Compound & Space group & Case & Theory & Remark & Result \\
\hline
Ba₂FeTaO₆ & Fm3̄m & neutral Fe-site vacancy (V_Fe), cell size N_atoms = 40 & r2SCAN & not the ground state & theoretical widest DOS gap near the Fermi level EF 0.665 eV; theoretical E_gap (HOMO-LUMO) 0.000 eV \\
GdCoSi3 & I4mm & (100) surface, 8.1 Å film & BEEF-vdW & - & work function 4.38 eV \\
ordered PbS₀.₄Te₀.₆ & C2/m & As dopant on a Te site (As_Te) (site 1 of 2), 1 of 9 replaced & vdW-DF2 & doubtful: it includes the strain energy of another functional's geometry & substitution energy 1.57 eV \\
BaLaNO & Pmc21 & - & HSE06 & - & enthalpy of formation -1.90 eV per atom \\
rocksaline MgMoN₂ & - & Mn dopant on a Mg site (Mn_Mg), 12.5% Mn doping & B3LYP & - & theoretical widest DOS gap near the Fermi level EF 1.590 eV; theoretical E_gap (HOMO-LUMO) 1.590 eV; total spin moment per cell 5 Bohr magnetons; maximum local spin moment 4.234 Bohr magnetons \\
Ti₄Rh₅Cu & P4/mmm & neutral Rh-site vacancy (V_Rh) (site 1 of 3), cell size N_atoms = 40 & BEEF-vdW & - & D(E) averaged from about 0.4 eV below to about 0.4 eV above EF 0.820 states/eV per atom \\
V₅Ge & Cmmm & - & PBEsol & - & enthalpy of formation -0.21 eV per atom \\
PbAt₂ & R3̄m & two-dimensional (2D) nanosheet, 1L & rVV10 & - & ionisation energy 5.99 eV \\